First-principles data

crystal	symmetry	case	functional	remark	min. optical phonon freq. at Γ (imag. as negative) [cm^-1]
PtAu8	I4/mmm	-	PET-OMAD-S (machine-learned potential)	-	73.58
NaGaHfTe4	Cm, no. 8	-	SevenNet-0 (machine-learned potential)	-	37.28
WVS2Se2	P-6m2, no. 187	-	rVV10	-	27.87
Sc2AuIn8	P4/mmm, no. 123	-	MACE-MPA-0 (machine-learned potential)	-	25.22
Ba2OsP2	I4/mmm	-	MACE-MPA-0 (machine-learned potential)	-	-44.22
Ag2TlNbO4	I-42m, no. 121	-	SevenNet-l3i5 (machine-learned potential)	-	-37.53
ordered Rb0.5K0.5Br0.5I0.5	P4/mmm, no. 123	-	PET-OMat-S+D3(BJ) (machine-learned potential)	-	25.92
CS14	R-3m, no. 166	-	DFT-LDA	-	46.27
W3TaS6Se2	P3m1, no. 156	-	rVV10	-	14.41
KBaP	F-43m	-	PET-MAD-S 1.6+D3(BJ) (machine-learned potential)	-	120.1
CuCoRhF6	P312	-	PET-OMat-S (machine-learned potential)	-	106.3
C7H3F2N	P2_1/m, no. 11	at 1 GPa	r²SCAN+D3(BJ)	-	47.42
Ta4Cr2C3	P3m1, no. 156	-	PET-OMat-S (machine-learned potential)	-	42.64
Al5As4Bi	I-4, no. 82	-	GGA-PBEsol	-	76.86
ScRhSnAl4	P4/mmm, no. 123	-	GGA-PBEsol	-	114.5
CuInSe2	R-3m	-	r2SCAN meta-GGA	-	30.11
BiAt3	R-3	-	HSE06+D3(BJ)	-	28.99
Mg2YTaO6	R3, no. 146	-	MACE-MPA-0 (machine-learned potential)	-	152.0
Mn4NO	I41md	-	GGA-PBEsol	not the ground state	-52.51
LiNi3C	Pm-3m, no. 221	-	GGA-PBEsol	-	138.0
ReFeCoGe	F-43m	-	HISS	-	126.5
CrBO4	I-4, no. 82	-	PET-OMat-S (machine-learned potential)	-	182.7
Rh2Ni3	I4/mmm	-	PET-OMat-S (machine-learned potential)	-	105.4
Ni2AgSn2	P3m1	-	PET-OMat-S (machine-learned potential)	-	86.50
Pb2ZnSnTe4	R3m, no. 160	-	PET-OMAD-S (machine-learned potential)	-	24.44
YPtMn	Pmma, no. 51	-	GGA-PBEsol	not the ground state	69.24
Pt3Ni3Ge4	Cm, no. 8	-	MACE-MPA-0 (machine-learned potential)	-	53.10
V3Mn4Si	R-3m, no. 166	-	PET-OMat-S (machine-learned potential)	-	196.7
Co3Zn2Al	I4/mmm	-	PET-OMat-S (machine-learned potential)	-	97.69
BaLa2Pt	R-3m, no. 166	-	PET-OMat-S (machine-learned potential)	-	24.65
Rh7Cd	Fm-3m, no. 225	-	GGA-PBEsol	-	90.31
WCu8	I4/mmm, no. 139	-	EAM (force field)	doubtful: it relaxed to a cell whose proportions differ from the given one's by over 8%	-31.39